First-principles data

Within LDA, Se_{O} (site 1 of 2) in Rh4BaO8 (R-3m) (1 in 16) is found to have a calculated widest gap in the density of states around EF of 0.771 eV and a calculated E_LUMO − E_HOMO of 0.000 eV.